DFT results

| formula | space group | case | functional | remark | result |
|---|---|---|---|---|---|
| LiCl | P63/mmc | (10-10) surface, 12.3 Å film | HSE12s | doubtful: it includes the strain energy of another functional's geometry | surface energy per unit area 0.26 J/m² |
| MgPd5Zn2 | I4/mmm | (100) surface, 6.1 Å film | HSE06 | - | vacuum work function 4.60 eV |
| M-type TaGdO4 | - | Zr-on-Gd substitution, substituted fraction x = 1/4 | PBEsol+U | doubtful | total spin magnetic moment of the cell 21.65 μ_B; largest atomic spin magnetic moment 6.853 μ_B |
| GaAuZr | Pnma | Zn-on-Ga substitution, substituted fraction x = 1/8 | r2SCAN+rVV10 | doubtful: it includes the strain energy of another functional's geometry | ΔE_sub 1.15 eV |
| GaZn2Sc3(110) surface | P4/mmm | d_slab = 4.7 Å | r2SCAN | - | surface energy per unit area 1.41 J/m² |
| AlGaInP3(010) surface | Cc | d_slab = 5.9 Å | r2SCAN+D3(BJ) | - | ionization potential (IP) 5.49 eV |
| Ag2MgGeS4 | Pmn21 | Sb-on-Ge substitution, substituted fraction x = 1/4 | r2SCAN | - | total spin magnetic moment of the cell 1 μ_B; largest atomic spin magnetic moment 0.188 μ_B |
| WTi2O6 | - | (10-10) film, about 13 Å thick (on the ordered crystal's own axes), with V for the outermost Ti | LDA+U | doubtful | vacuum work function 3.51 eV |